crystal, symmetry, system, theory, net magnetic moment μ [μB per atom]
CoPdAu2In, P3m1, "+2% strain along [0001], no Poisson relaxation", r2SCAN, 0.00